Compound  Space group  Case  Theory  Remark  Surface energy σ [J m⁻²]
Ag9Cu  Pmmm, no. 47  (110) surface, 9.3 Å film  DFT-LDA  doubtful: it includes the strain energy of another functional's geometry  1.22
pyrite PdN2  Pa-3  (001) surface, 9.7 Å film  HSE06 hybrid DFT  doubtful: it includes the strain energy of another functional's geometry  -2.19
Pb4SnSe2Te3  Imm2, no. 44  (100) surface, 8.9 Å film  DFT (PBEsol)  -  0.29
Au2In6Sn  P-3m1, no. 164  (10-10) surface, 16.1 Å film  SevenNet-0 (machine-learned potential)  -  0.37
calcium hexafluorotitanate (CaTiF6)  C2/m, no. 12  (010) surface, 11.6 Å film  SCAN+rVV10  doubtful: it includes the strain energy of another functional's geometry  0.62
SrAuGa2Sn  Imm2, no. 44  (100) surface, 6.5 Å film  r2SCAN meta-GGA  -  0.78
Pt8Ni  I4/mmm, no. 139  (100) surface, 8.2 Å film  SevenNet-0 (machine-learned potential)  -  1.88
Mn2Fe3Ni2  C2/m  (100) surface, 14.8 Å film  HSE06 hybrid DFT  not the ground state; doubtful: it includes the strain energy of another functional's geometry  1.43